formula; symmetry; system; functional; ionization potential (IP) [eV]
monoclinic Ba2CaB2O6(100) surface; No. 12; t_film = 4.2 Å; HSE06@PBE; 4.92